{"formula": "aluminum selenide (Al2Se3)", "sg": "Cc", "case": "+2% biaxial strain in the (001) plane, other dimensions held", "xc": "PBEsol", "wavenumber of the lowest-lying optical phonon at the Brillouin zone centre (negative if imaginary) [1/cm]": 47.12, "direction-averaged optical dielectric constant": 6.102, "long-wavelength refractive index n∞ averaged over polarisation directions": 2.470}
{"formula": "Fr5CuO2Po", "sg": "P4/mmm", "case": "+1% uniaxial strain along [110]", "xc": "PBEsol", "wavenumber of the lowest-lying optical phonon at the Brillouin zone centre (negative if imaginary) [1/cm]": 25.28}
{"formula": "Ti2PtCuAl2", "sg": "P-6m2", "xc": "PBEsol", "wavenumber of the lowest-lying optical phonon at the Brillouin zone centre (negative if imaginary) [1/cm]": 81.18}
{"formula": "TaPdGe", "sg": "P63mc", "xc": "PET-MAD-S 1.6 (machine-learned potential)", "wavenumber of the lowest-lying optical phonon at the Brillouin zone centre (negative if imaginary) [1/cm]": 68.83}
{"formula": "Sr2Mn4PbGe3", "sg": "Amm2", "xc": "PET-OMat-S (machine-learned potential)", "wavenumber of the lowest-lying optical phonon at the Brillouin zone centre (negative if imaginary) [1/cm]": 58.63}
{"formula": "Pd3In", "sg": "Pm-3m", "case": "-1.5% biaxial strain in the (111) plane", "xc": "LDA", "wavenumber of the lowest-lying optical phonon at the Brillouin zone centre (negative if imaginary) [1/cm]": 130.0}
{"formula": "Sc2HfS4", "sg": "Cmmm", "xc": "r2SCAN", "wavenumber of the lowest-lying optical phonon at the Brillouin zone centre (negative if imaginary) [1/cm]": 102.7}
{"formula": "InGa2BN4", "sg": "R3m", "xc": "PBEsol", "wavenumber of the lowest-lying optical phonon at the Brillouin zone centre (negative if imaginary) [1/cm]": 69.83}
{"formula": "Ti2CuAg3", "sg": "P-6m2", "xc": "PBEsol", "wavenumber of the lowest-lying optical phonon at the Brillouin zone centre (negative if imaginary) [1/cm]": 33.76}
{"formula": "Mg2PbGePAs3", "sg": "P1", "xc": "HSE06", "wavenumber of the lowest-lying optical phonon at the Brillouin zone centre (negative if imaginary) [1/cm]": 64.41}
{"formula": "In3Al2P2Sb3", "sg": "R3m", "case": "on the lattice of In3Ga2P2Sb3", "xc": "PBEsol", "wavenumber of the lowest-lying optical phonon at the Brillouin zone centre (negative if imaginary) [1/cm]": 26.71}
{"formula": "LuNiF6", "sg": "R-3", "case": "on the lattice of LuRhF6", "xc": "PBEsol", "wavenumber of the lowest-lying optical phonon at the Brillouin zone centre (negative if imaginary) [1/cm]": 64.71}